DFT-r2SCAN gives Ca₂LaGaO (P4/mmm, no. 123) a real permittivity ε′ at 633 nm of 3.5 and an imaginary part of the dielectric function at 633 nm of 15.
r2SCAN+rVV10 predicts that WS2 (P-6m2) has a main component Vzz of the EFG tensor at W of -17.4 ×10²¹ V/m², a (Vxx − Vyy)/Vzz at the W site of 0.00, a main component Vzz of the EFG tensor at S of -4.83 ×10²¹ V/m², a (Vxx − Vyy)/Vzz at the S site of 0.00, a S NQCC (absolute value) of 8.10 MHz and a maximum sulfur nuclear quadrupole resonance (NQR) frequency of 4.05 MHz.
r2SCAN+rVV10 predicts that Ca₂NiGa (R3m, no. 160) has a main component Vzz of the EFG tensor at Ni of 2.83 ×10²¹ V/m², a (Vxx − Vyy)/Vzz at the Ni site of 0.00, a Ni NQCC (absolute value) of 11.1 MHz, a maximum nickel nuclear quadrupole resonance (NQR) frequency of 5.55 MHz, a main component Vzz of the EFG tensor at Ga of 9.67 ×10²¹ V/m² and a (Vxx − Vyy)/Vzz at the Ga site of 0.00.
DFT-r2SCAN predicts that Mg₂Pt₅ZnSi₂ (P4/mbm, no. 127) has a Drude plasma energy ħΩ_p of 4.91 eV, a root mean square (RMS) electron velocity on the Fermi surface of 6.12 ×10⁵ m/s, a bulk resistivity × electron mean free path of 14.0 ×10⁻¹⁶ Ω m², a lowest Drude plasma frequency of 3.53 eV, a maximum plasma energy ħω_p of 6.90 eV and a ρλ along the most favorable axis of 8.20 ×10⁻¹⁶ Ω m².
DFT-r2SCAN gives LaMn₆Ge₆ (Immm, no. 71) an average volume of lanthanum atoms by Bader partitioning of 20.0 Å3, an average volume of manganese atoms by Bader partitioning of 12.8 Å3 and an average volume of germanium atoms by Bader partitioning of 19.9 Å3.
DFT-r2SCAN predicts that K4Pa3UO12 (Im-3m) has a U 6d PDOS per atom integrated over occupied states of 1.6, a band center ε_6d − E_VBM of occupied U states of -4.47 eV, a U 5f PDOS per atom integrated over occupied states of 2.6, a band center ε_5f − E_VBM of occupied U states of -2.02 eV, an O 2p PDOS per atom integrated over occupied states of 4.7 and a band center ε_2p − E_VBM of occupied O states of -3.57 eV.
DFT-r2SCAN gives Nb₆MnGa (Pm3̄, no. 200) an imaginary dielectric function ε2 (interband only) at 0.5 eV of 119, an imaginary dielectric function ε2 (interband only) at 0.75 eV of 82, an imaginary dielectric function ε2 (interband only) at 1 eV of 76, an imaginary dielectric function ε2 (interband only) at 1.25 eV of 62, an imaginary dielectric function ε2 (interband only) at 1.5 eV of 46 and an imaginary dielectric function ε2 (interband only) at 2 eV of 28.
r2SCAN+rVV10 gives La4Pd3Te8 (P-4m2) a reflectance at a wavelength of 450 nm of 43 %, a reflectance at a wavelength of 550 nm of 48 %, a reflectance at a wavelength of 633 nm of 41 % and a reflectance at a wavelength of 650 nm of 40 %.